Computed values

[r²SCAN+rVV10] hydroxylated m-ZrO2(-111) surface (4.5 bridging OH/nm²), reaction O-H* + Ru(EtCp)2 → O-Ru(EtCp)* + EtCpH (Ru(EtCp)2 = bis(ethylcyclopentadienyl)ruthenium) at a full inhibitor layer of aniline (bound by aniline + OH* → C6H6N* + H2O; 2.3 per nm²), less one molecule per cell,, 1.33 nm² cell (remark: an unconfirmed saddle): Bader charge of the reacting O atom at the transition state = -1.19 e, Bader charge of the reacting H atom at the transition state = 0.40 e, Bader charge of the reacting Ru atom at the transition state = 0.87 e, Bader charge of the reacting C atom at the transition state = -0.29 e